{"formula": "triclinic NiBTe3", "sg": "P-1", "xc": "r²SCAN", "mass per unit volume [g/cm³]": 6.30, "energy relative to the most stable decomposition products [meV/atom]": 53, "crystal binding energy relative to isolated atoms [eV/atom]": 3.61, "DOS at EF [per eV per atom]": 0.34}
{"formula": "triclinic Mg3MoN4", "sg": "P-1", "xc": "r²SCAN", "mass per unit volume [g/cm³]": 4.39, "crystal binding energy relative to isolated atoms [eV/atom]": 4.43}
{"formula": "trigonal CoAl2", "sg": "P-3m1", "xc": "r²SCAN", "mass per unit volume [g/cm³]": 5.00, "energy relative to the most stable decomposition products [meV/atom]": 165, "crystal binding energy relative to isolated atoms [eV/atom]": 4.24, "DOS at EF [per eV per atom]": 0.25}
{"formula": "orthorhombic KFe4N4", "sg": "Cmmm", "xc": "r²SCAN", "mass per unit volume [g/cm³]": 3.71, "crystal binding energy relative to isolated atoms [eV/atom]": 4.34, "DOS at EF [per eV per atom]": 0.359}